compound & case & functional & remark & maximum I–Si bond distance in the adsorbate [Å] & maximum Si–H bond distance in the adsorbate [Å] \\
\hline
SiH2I2 adsorbed on Si-terminated PtSi(011) (axes b < a < c) precovered with 4.4 PF3 per nm² & 1.58 nm² of surface per periodic cell & rev-vdW-DF2 & the layer has a lower arrangement that the search missed; the search may have missed a lower arrangement of the layer & 2.46 & 1.50 \\